Calculated properties

r²SCAN predicts that Mg at the Σ9 (221)[1-10] symmetric tilt grain boundary in fcc Ir (one solute atom per 0.89 nm²) (remark: this method missed its lab check) has a min E_seg vs. substitutional solute in bulk Ir (E_seg < 0: segregation favored) of -0.24 eV.